According to WC, ZnHg2In3P3S3 (space group Cm) (remark: doubtful: it includes the strain energy of another functional's geometry) has a ΔH_mix relative to HgInPS (R3m) and ZnInPS (R3m) of -5.972 meV atom⁻¹.
According to DFT (LDA), a neutral Li vacancy in Li2HgSiSe4 (space group I-42m) (32-atom cell) (remark: doubtful) has a net μ_spin per cell of 0.003 Bohr magnetons and a maximum local spin moment of 0.000 Bohr magnetons.
At the MACE-MPA-0 (machine-learned potential) level, a neutral tellurium vacancy (V(Te)) (site 1 of 3) in TaW3Se5Te3 (space group P3m1) (48-atom simulation cell, with respect to the elemental phases) (remark: doubtful: it includes the strain energy of another functional's geometry) shows a formation energy of 1.56 eV.
At the HSEsol level, the Tl2GeF6(110) surface (space group Fm-3m) (slab thickness = 9.0 Å) shows a calculated minimum direct band gap of 5.941 eV.
At the DFT-PBEsol level, a substitutional bismuth impurity at the silicon site (Bi(Si)) (next to 5 Si, 4 Ta and 1 W) in TaWSi4 (space group C2/m) (1 of 24 replaced) shows a ΔE_sub of 3.34 eV.
At the DFT-HSE06 level, neutral hydrogen in an interstitial position (H(i)) in BaV2F6 (space group P-31m) (27-atom simulation cell, with respect to the elemental phases) (remark: not the ground state; doubtful: it includes the strain energy of another functional's geometry) shows a formation energy of 1.81 eV.
At the DFT-PBEsol level, a substitutional yttrium impurity at the scandium site (Y(Sc)) (12-fold site) in Sc6Sn2Si (space group P31m) (1 of 18 replaced) shows a ΔE_sub of 0.39 eV.
According to DFT-r2SCAN, TaRhCu4 (space group F-43m) has a N(E) within ~0.4 eV of EF of 0.373 states/eV per atom.
At the PET-OMat-S (machine-learned potential) level, the VGe2(100) surface (space group I4/mmm) (slab thickness = 9.7 Å) shows an E_surf of 1.51 J m⁻².
According to DFT-HSE06, the Pd2Ni2AgIn5(11-20) surface (space group P3m1) (slab thickness = 8.8 Å) has a N(E) within ~0.2 eV of EF of 0.426 states/eV per atom.
At the DFT (LDA) level, a substitutional niobium impurity at the iron site (Nb(Fe)) in CsCl-type FeAl (1 of 16 replaced) shows a N(E) within ~0.4 eV of EF of 1.251 states/eV per atom, a spin polarisation near the Fermi level of -37.72 %, a net μ_spin per cell of 6.818 Bohr magnetons and a maximum local spin moment of 1.504 Bohr magnetons.
At the rev-vdW-DF2 level, a substitutional lead impurity at the bismuth site (Pb(Bi)) (site 2 of 2) in GeBi4Se7 (space group P-3m1) (1 of 12 replaced) shows a ΔE_sub of 0.30 eV.
At the DFT-PBEsol level, Mg2CdZnO4 (space group I-42m) shows a harmonic average of the effective mass of holes over crystal directions of 0.693 m_0, a Voigt–Reuss–Hill shear modulus of 35.18 GPa, a VRH-averaged elastic modulus E of 96.20 GPa, a C11 of 148.5 GPa and a C12 of 110.5 GPa.
At the DFT-r2SCAN level, Sn2Ge3STe4 (space group Cm) shows an a-axis lattice constant of 7.735 Å, a b-axis length of 20.83 Å and a lattice constant c of 4.569 Å.
At the MEAM (force field) level, Fe8Pt (space group I4/mmm) shows a bulk modulus K of 180 GPa.
At the MACE-MPA-0 (machine-learned potential) level, the K2PuCl6(110) surface (space group C2/m) (slab thickness = 17.6 Å) shows an E_surf of 0.00 J m⁻².
According to DFT-r2SCAN, a neutral germanium-on-silicon antisite defect (Ge(Si)) (site 1 of 3) in Sn7Ge6Si3 (space group Pm) (32-atom host supercell) has a calculated energy gap between occupied and unoccupied states of 0.000 eV.
According to AM05, La2Ir5Ni5 (space group Pmmm) has a N(E) within ~0.4 eV of EF of 0.959 states/eV per atom.
According to HSE12, Hf2Fe2IrRhAlIn (space group I212121) has a ΔH_mix relative to Hf2Fe2IrRhAl2 (P-4m2) and Hf2Fe2IrRhIn2 (P-4m2) of 4.446 meV atom⁻¹.
At the AM05 level, the Na2BaSiSe4(100) surface (space group I-42m) (slab thickness = 3.7 Å) shows an ionization potential (IP) of 5.06 eV.
According to DFT-PBEsol, CsRbPdS2 (space group Imm2) has a calculated largest energy gap near the Fermi level of 1.024 eV and a calculated energy gap between occupied and unoccupied states of 1.024 eV.
At the DFT-r2SCAN level, the Zr3CuAl3Si2(10-10) surface (space group P-62m) (slab thickness = 17.4 Å) shows an E_surf of 1.82 J m⁻².
According to PBEsol+DMFT, a substitutional gallium impurity at the cobalt site (Ga(Co)) in ScCo4Al (space group F-43m) (1 of 16 replaced) has a largest persistent d-electron local moment in the paramagnet of 0.425 Bohr magnetons and a max. instantaneous d moment of 1.487 Bohr magnetons.
At the rVV10 level, a free-standing 2D crystal of Hf3Zr2S2Se8 (space group Cm) (thickness 1 layer) shows a calculated band gap of 0.63 eV.
At the DFT-r2SCAN level, a neutral cadmium vacancy (V(Cd)) (site 2 of 2) in Mg3Cd2HgS6 (space group Cm) (36-atom host supercell) shows a net μ_spin per cell of 2 Bohr magnetons and a maximum local spin moment of 0.302 Bohr magnetons.
At the mBJ level, a substitutional magnesium impurity at the silicon site (Mg(Si)) in tetragonal SiS2 (space group I-42d) (1 of 8 replaced) shows a net μ_spin per cell of 2 Bohr magnetons and a maximum local spin moment of 0.311 Bohr magnetons.
According to r2SCAN+D3(BJ), the (11-20) surface of Nb4AgSnC2 (space group P-6m2) (4.8 Å film) has an E_surf of 2.46 J m⁻².
At the DFT-HSE06 level, a neutral S vacancy (site 6 of 9) in a sheet of W2Mo3S9Se (30-atom cell) (remark: doubtful) shows an ionization potential (IP) of 6.03 eV.
According to DFT (LDA), the RbKBrI(110) surface (space group P4/mmm) (slab thickness = 10.4 Å) has a calculated band gap of 3.86 eV.
According to DFT-PBEsol, the InGaSb2(110) surface (space group Pmc21) (slab thickness = 7.7 Å) has an electron affinity of 4.00 eV.
According to DFT-PBEsol, In5N2As2Sb (space group Cm) has an a-axis lattice constant of 13.33 Å, a b-axis length of 3.980 Å and a lattice constant c of 10.01 Å.
At the DFT-PBEsol level, a neutral silver-on-platinum antisite defect (Ag(Pt)) (site 3 of 4) in V2Pt9Ag (space group P4/mmm) (24-atom simulation cell, with respect to the elemental phases) shows a formation energy of 1.16 eV.